Calculations on hexagonal KMo3Te3 (P63/m, No. 176) with r2SCAN+rVV10 yield a ρ of 6.39 g/cc, an energy relative to competing phases of -78 meV atom⁻¹ and an E_coh of 4.35 eV per atom.
Calculations on monoclinic Ni2V4O9 (Cc, No. 9) with r2SCAN+U yield a formation energy of a surface O vacancy of 3.57 eV.
Calculations on Zr6CO2 (P-31m) with r2SCAN meta-GGA yield a V/N of 16.2 A^3/atom.
With HSE06 hybrid DFT, we obtain for cubic Ba24W7MoO48 (Fm-3m, No. 225) a magnetic moment per atom of 0.00 μB per atom.
Calculations on monoclinic Zr5O2 (C2/c, No. 15) with r2SCAN meta-GGA yield an enthalpy of formation of -1.71 eV per atom.
With Boltzmann transport with scattering in proportion to the density of states (r2SCAN's bands fitted to HSE06's, with spin-orbit coupling), we obtain for tetragonal Ag3AsSe4 (I-42m, No. 121) (temperature: 300, bands: hse06, doping: 20) an n-type Seebeck coefficient S (n = 10²⁰ cm⁻³, T = 300 K, scattering rate ∝ DOS) of 62 uV/K and a p-type Seebeck coefficient S (10²⁰ cm⁻³, 300 K, DOS-proportional scattering) of 88 uV/K.
Calculations on 1T-PtS2 (P-3m1, No. 164) with HSE06 hybrid DFT yield a calculated min. direct gap of 1.40 eV.
With r2SCAN meta-GGA, we obtain for a (10-10)-oriented surface of hexagonal Zr5Sb3 (P63/mcm, No. 193) a surface energy γ of 1.21 J/m^2.